We ran GW (G0W0@r²SCAN) on rhombohedral alite (Ca₃SiO₅) and found that its calculated smallest direct gap is 6.21 eV, its quasiparticle weight at the valence band maximum is 0.78 and its QP renormalization factor Z_CBM is 0.86.

When YRh₃Ge₂ [P6/mmm] is calculated with r2SCAN meta-GGA, the shortest Rh–Ge distance is 2.47 angstrom and the shortest Y–Ge distance is 3.21 angstrom.